DFT results

Q: What does r2SCAN give for W at the Ru(0001)/β-Si3N4(0001) coincidence interface (solute coverage 1 atom per 1.58 nm², 25:3 coincidence cell, 30° rotation, Si3N4 strained 2.6% and 2.6%) (remark: not checked against measurements; an idealized interface, with no sites tried inside the Si3N4; the fracture surfaces are metastable; includes a transfer of charge that parted faces wouldn't have)?
A: The ΔE_seg (free surface) for a solute moving from a bulk Ru substitutional site onto the Si3N4 fracture surface, negative if bound is 1.94 eV.